r2SCAN+rVV10 run on HgIn in R-3m, rhombohedral finished: max. eigenvalue of the ω_p tensor = 9.55 eV, plasma frequency anisotropy (ω_p,max − ω_p,min) = 0.42 eV
r2SCAN+rVV10 run on Na3Hg in P63/mmc finished: max. eigenvalue of the ω_p tensor = 4.49 eV, intermediate-to-minimum plasma frequency ratio = 1.0
r2SCAN+rVV10 run on LaRh3Ga2 in P6/mmm finished: max. eigenvalue of the ω_p tensor = 8.09 eV, plasma frequency anisotropy (ω_p,max − ω_p,min) = 4.71 eV
r2SCAN+rVV10 run on V2AlC MAX phase in P63/mmc finished: max. eigenvalue of the ω_p tensor = 4.78 eV, plasma frequency anisotropy (ω_p,max − ω_p,min) = 2.60 eV
r2SCAN+rVV10 run on CTe2Zr2 in R-3m, rhombohedral finished: max. eigenvalue of the ω_p tensor = 4.32 eV, plasma frequency anisotropy (ω_p,max − ω_p,min) = 3.05 eV
r2SCAN+rVV10 run on Lu6MoSb2 in P-62m, hexagonal finished: max. eigenvalue of the ω_p tensor = 1.23 eV, intermediate-to-minimum plasma frequency ratio = 1.5
r2SCAN+rVV10 run on CuLaSb2 in Cmcm, orthorhombic finished: max. eigenvalue of the ω_p tensor = 5.43 eV, intermediate-to-minimum plasma frequency ratio = 5.5
r2SCAN+rVV10 run on moncheite (PtTe2) finished: max. eigenvalue of the ω_p tensor = 4.14 eV, in-plane averaged ω_p = 4.14 eV
r2SCAN+rVV10 run on H4KPd in P4/mmm, tetragonal finished: max. eigenvalue of the ω_p tensor = 6.37 eV
r2SCAN+rVV10 run on Mo3Si3Ti2 in P1, triclinic finished: max. eigenvalue of the ω_p tensor = 1.86 eV
r2SCAN+rVV10 run on BCMo2 in Cmcm, orthorhombic finished: max. eigenvalue of the ω_p tensor = 5.58 eV, plasma frequency anisotropy (ω_p,max − ω_p,min) = 2.43 eV
r2SCAN+rVV10 run on Pt3HgIn2 in P6/mmm finished: max. eigenvalue of the ω_p tensor = 8.00 eV, plasma frequency anisotropy (ω_p,max − ω_p,min) = 4.14 eV
r2SCAN+rVV10 run on BiCsPd5S2 in I4mm, tetragonal finished: max. eigenvalue of the ω_p tensor = 3.50 eV, plasma frequency anisotropy (ω_p,max − ω_p,min) = 2.83 eV
r2SCAN+rVV10 run on BaPr4Pt5 in Cmcm, orthorhombic finished: max. eigenvalue of the ω_p tensor = 4.93 eV, plasma frequency anisotropy (ω_p,max − ω_p,min) = 3.02 eV
r2SCAN+rVV10 run on NaSe2Zr in R-3m, rhombohedral finished: max. eigenvalue of the ω_p tensor = 4.51 eV, intermediate-to-minimum plasma frequency ratio = 3.6
r2SCAN+rVV10 run on SrAg in Pnma finished: max. eigenvalue of the ω_p tensor = 3.79 eV, plasma frequency anisotropy (ω_p,max − ω_p,min) = 0.88 eV